Calculated properties

Compound	System	Theory	Remark	Shortest Si(adsorbate)-Ru(surface) bond length [Å]
SiCl2 on Ru(0001) bearing a (2×2) quarter layer of O at hcp sites	intact molecule, surface coverage 0.99 nm^-2	rev-vdW-DF2	a bond of the surface opens	2.33